Computed values

Crystal	Space group	Case	Theory	Remark	Energy relative to the unstrained cell [meV/atom]	Mean in-plane stress, positive in tension [GPa]
WMo2S5Te	P3m1	+0.5% biaxial strain in the (0001) plane	GFN1-xTB (tight binding)	doubtful: it relaxed to a cell whose proportions differ from the given one's by over 8%	0.541	0.985